Calculated properties

Compound, Space group, System, experiment, Functional, Remark, Calculated bandgap [eV]
ZrRhAs, P4/nmm, -, -, HSE06, -, 0.0
CO₂, #136, at p = 2 GPa, -, HSE06+D3, -, 8.4
GaB₃N₂P₂, -, free-standing 2D crystal, -, HSE06, -, 2.6
CoPd₅ intermetallic, #12, -, -, r2SCAN+SOC, -, 0.0
C₁₄H₈N₂, #4, at p = 1.5 GPa, -, PBEsol+D3(BJ), doubtful: this method may have relaxed the cell to another structure than the given one, 2.4
C₆H₈O₄, #1, at p = 1 GPa, -, r2SCAN, -, 3.4
Ge₂Bi₂S₂Te₃, #160, +1.6% biaxial (0001) strain at constant perpendicular cell length, -, HSE06, -, 0.9
LiZrNiIn intermetallic, #129, -, -, HISS+SOC, -, 0.0
manganese iron indium oxide Mn₆FeInO₂, #225, (001) in-plane biaxial strain of -3.6%, -, PBEsol, -, 0.0
Ga₂B₂P₃Sb, #160, constrained to the Al₂B₂P₃Sb lattice, -, HSE06, -, 1.3
Sc2SSe2, R3m, -, -, HSE06+D3(BJ), -, 2.1
Pt4Ni5, I4/m, -, -, PBEsol+DMFT, -, 0.0
zirconium tin selenide ZrSn₂Se₆, #164, -, -, r2SCAN+rVV10, -, 0.7
K₃Na₂AuO₂Te, #115, (001) in-plane biaxial strain of -1%, -, HLE17, -, 2.7
Ti₃W₂Rh intermetallic, #139, I4/mmm atomic arrangement with 56% mixed pairs, -, LDA, -, 0.0
La₆GePb₂, #38, constrained to the La₆GeSb₂ lattice, -, HSE06, -, 0.0
barium strontium ruthenium oxide BaSrRu₂O₆, #44, uniaxially strained by +1.5% along [001], -, PBEsol, -, 0.0
Nb₃VSi₂Sn₂, #187, -, -, HSE06, -, 0.0
Hf₅Ir intermetallic, #65, at p = 4 GPa, -, LDA, -, 0.0
vanadium chromium gallium carbide VCrGaC, #164, -, -, HISS, -, 0.0
CsMg₃ZnPAs₂, #25, -, -, vdW-DF3-opt2, -, 1.0
indium sulfide InS, #139, at p = 1 GPa, "InS (β, orthorhombic, Pnnm) at ambient pressure: band gap 2.07 eV (indirect)", HSE06, -, 0.7
Hg₂Cd₂S₂TeSe, #1, -, -, PBEsol, -, 0.0
C₅FeSe₅, #15, (100) in-plane biaxial strain of -1%, -, rVV10, -, 1.4